First-principles data

Formula & Case & Theory & Remark & Areal density of contacts between hafnium in the film and titanium in the electrode [per nm²] & Shortest distance from a film hafnium atom to an electrode titanium atom [Å] & Mean contact distance d(Hf_film–Ti_electrode) [Å] \\
\hline
orthorhombic (Pca2_1) Hf$_{0.5}$Zr$_{0.5}$O$_{2}$(001) ferroelectric capacitor with Ti-terminated TiN(111) electrodes at zero bias & 8 cation planes thick, ordered alloy, rock-salt TiN strained to fit the film, abrupt single-domain model, polarization counted from cubic fluorite, at the interface that the polarization points away from & r2SCAN+rVV10 & not checked against measurements; the film became distorted at an interface & 12.6 & 2.91 & 3.39 \\